According to r2SCAN, a Ga atom (bonded to 4 O; 3.37 Å from the defect) at interstitial H (charge -1; as a hydroxyl; nearest metals Ga at 2.4 Å, Zn at 2.7 Å, Ga at 2.9 Å, In at 3.1 Å and In at 3.2 Å) in amorphous multicomponent oxide with In, Ga and Zn cations in a mole ratio of 1:3:2 (remark: not checked against measurements; a learned potential made the glass; metals trap two of the electrons, and in HSE06 such forms are almost never as stable as charge +1; includes a lasting rearrangement of the glass; without the cell's charged background, about 0.2 eV higher per unit of positive charge; with the core hole its sign may differ) has a Ga 1s binding energy shift in the initial-state approximation, relative to the Ga mean in the pristine film of 0.06 eV and a ΔEB(Ga 1s, initial state) with respect to the same site in the defect-free cell of -0.36 eV.